First-principles data

the SrIr2Ge2(100) surface (I4/mmm) (8.4 Å film) was studied in r²SCAN+SOC (remark: doubtful), where its work function equals 3.99 eV.

Neutral Ca on the La site in CaLaTi2O6 (R32) (40-atom cell) was studied in r2SCAN, where its density of states within about 0.4 eV of the Fermi energy equals 0.253 states/eV per atom.